DFT results

| Formula | Space group | Method | Calculated electronic band gap [eV] |
|---|---|---|---|
| U3Si2Ge2 | I4/mmm | DFT-HSE06 | 0.00 |